Simulation summary

Formula & Symmetry & System & Theory & Remark & Length of the defect's C-N bond [Å] \\
\hline
2H-molybdenum disulfide & - & N-for-S substitution next to a C-for-S substitution, 2H, expt. lattice, q = -1, defect point group C_3v & HSE06 & - & 1.529 \\
wurtzite aluminum nitride & P63mc, No. 186 & Y-for-Al substitution next to a C-for-N substitution, charge state +3, C1 symmetry & RPBE at r2SCAN's lattice & the structure may be metastable in r2SCAN & 1.411 \\